Task: estimate the r2SCAN+rVV10 result for Bi2 La1 Rb3 S6 (space group C2/m).
Answer: C44 27.5 GPa, C55 27.4 GPa, C66 27.9 GPa, C15 -12.4 GPa, C25 12.2 GPa and C35 0.0 GPa